First-principles data

Compound	Case	Functional	Remark	Result
Si(100)-(2×1), with one H on each dimer atom	reaction Si-H* + SiH2Me2 → Si-SiHMe2* + H2 (ligand exchange on a hydrogen-ended surface), 1.18 nm² cell	r2SCAN+rVV10	-	ZPE(TS) − ZPE(adsorbed reactants) -0.06 eV; ZPE(TS) − ZPE(separated reactants) -0.03 eV; zero-point energy correction to the adsorption energy before reaction 0.02 eV; reaction zero-point energy change ΔZPE (infinitely separated reactants to infinitely separated products) -0.13 eV
hydroxylated monoclinic HfO2(-111) with 2.3×10¹⁴ cm⁻² terminal and 2.3×10¹⁴ cm⁻² bridging OH groups	reaction W(CO)6 → W(CO)5* + CO (neutral ligand's displacement), 1.31 nm² surface cell	r2SCAN+rVV10	a more strongly bound state lies off this path	difference in zero-point energy between the transition state and the adsorbed state -0.04 eV; zero-point energy correction to the adsorption energy before reaction 0.03 eV
pristine wurtzite ZnO(10-10)	ligand transfer O* + TaF5 → O-TaF4* + F*, which hands F to a top Zn atom (originally bonded to 3 O), 1.34 nm² surface cell	r2SCAN+rVV10	the saddle may be that of another motion	ZPVE correction to the activation barrier from the adsorbed state -0.02 eV; zero-point vibrational energy correction to the TS energy, with separated reactants as the zero of energy 0.01 eV
α-cristobalite SiO2(101) slab with 4.9 single Si–OH groups per square nanometer of surface	reaction O-SiHMe2* + NH3 → O-SiMe2(NH2)* + H2 (co-reactant's ligand exchange; following O-H* + SiH2Me2 → O-SiHMe2* + H2; the grafted Si is bonded to one O of the surface), 1.63 nm² supercell	r2SCAN+rVV10	-	ZPE(TS) − ZPE(adsorbed reactants) -0.07 eV; ZPE(TS) − ZPE(separated reactants) 0.03 eV; zero-point energy correction to the adsorption energy before reaction 0.10 eV; reaction zero-point energy change ΔZPE (infinitely separated reactants to infinitely separated products) -0.14 eV